Computed values

rhombohedral GeTe, Si interstitial defect
functional: DD-RSH-CAM
remark: the guest may have taken a host atom's site; this charge state isn't settled
Si–Ge nearest-neighbour bond length for charge +2: 2.49 Å

GeAsSe [Pnna], Si on Se's site
functional: r²SCAN+rVV10
Si–Ge nearest-neighbour bond length for charge -2: 2.39 Å
off-center displacement of Si (charge state -2): 0.40 Å

alpha-GeSe [Pnma], Si on Se's site
functional: HSE06 hybrid DFT
Si–Ge nearest-neighbour bond length for charge 0: 2.45 Å
off-center displacement of Si (charge state 0): 0.75 Å
Si–Ge nearest-neighbour bond length for charge -2: 2.43 Å
off-center displacement of Si (charge state -2): 0.11 Å